Pb2HfRuO6 in I4/m, (100) surface, 11.3 Å film; GGA-PBEsol; work function 4.65 eV
LaAuInGa2 in Imm2, no. 44, (1 0 0) face, t_film = 4.3 Å; r²SCAN; work function 4.19 eV
MnPt3Sb8 in R-3, no. 148, (0001) face, t_film = 7.4 Å; HSE (remark: not the ground state); work function 4.57 eV
La3ZnN in R-3c, (11-20) surface, 14.1 Å film; r2SCAN+D3(BJ); work function 2.18 eV